DFT results

| Crystal | System | Functional | Remark | Result |
|---|---|---|---|---|
| H-passivated Si(001)-(2×1) with rebonded SB step edges | reaction SiH2(g) + H* → SiH3* (insertion in a surface bond) at a surface Si atom that is rebonded to a step, surface cell area 4.73 nm² | r2SCAN+rVV10 | not checked against measurements; no saddle was found | forward barrier from the beginning of the reaction path 0.00 eV |
| amorphous SiO2 with 4.1 OH per nm² | reaction C4H10O3P* + H* → BuPO3H2 at a full inhibitor layer of butylphosphonic acid (bound by BuPO3H2 + OH* → PC4H10O3* + H2O; 3.4 per nm²), 1.45 nm² cell | ωB97M-V//r2SCAN+rVV10 | r2SCAN+rVV10 missed its lab check on layers' densities and losses; one patch of a glass that a learned potential made; the slab has a lower form | barrier height 2.33 eV |